We ran DFT (r2SCAN) on Cr$_3$Al$_4$ (I4/mmm) and found that its density of states within about 0.2 eV of the Fermi level is 0.353 states/eV per atom, its spin polarisation near the Fermi level is -20.67 % and its largest spin moment on one atom is 2.204 μB.
When IrCo5 (Cm) is calculated with vdW-DF-cx, the density of states within about 0.2 eV of the Fermi level is 1.163 states/eV per atom, the spin polarisation near the Fermi level is -12.59 % and the largest spin moment on one atom is 1.628 μB.
When the (101) surface of Ca2Rh (I4/mcm) (9.2 Å film) is calculated with r2SCAN+SOC, the density of states within about 0.2 eV of the Fermi level is 0.629 states/eV per atom.
When TaRuCo(10$\bar{1}$0) surface (P6$_3$/mmc) (10.9 Å thick) is calculated with DFT (PBEsol), the density of states within about 0.2 eV of the Fermi level is 0.627 states/eV per atom, the spin polarisation near the Fermi level is -12.51 % and the largest spin moment on one atom is 0.834 μB.
When RuZn$_4$(110) surface (I4/m) (17.7 Å thick) is calculated with rev-vdW-DF2, the density of states within about 0.2 eV of the Fermi level is 0.370 states/eV per atom.
We ran DFT (PBEsol) on the (101) surface of WFe5Al4 (P4/mmm) (8.5 Å film) and found that its density of states within about 0.2 eV of the Fermi level is 0.796 states/eV per atom, its spin polarisation near the Fermi level is -5.83 % and its largest spin moment on one atom is 2.680 μB.
When Ti$_6$ZnAs$_2$(10$\bar{1}$0) surface (P$\bar{6}$2m) (5.9 Å thick) is calculated with HSE12s, the density of states within about 0.2 eV of the Fermi level is 1.180 states/eV per atom.
We ran r2SCAN+SOC on PdAu$_4$In(100) surface (C2/m) (17.4 Å thick) and found that its density of states within about 0.2 eV of the Fermi level is 0.337 states/eV per atom.